DFT results

* Ca2TaMoO6 in P21/m: r²SCAN+U+rVV10 bulk modulus 176 GPa
* As₂SSc₆ in C2/m, monoclinic: r²SCAN+rVV10 density 4.14 g/cm³, energy above competing phases 2 meV/atom, cohesive energy 5.06 eV/atom, states at Fermi level 0.60 per eV per atom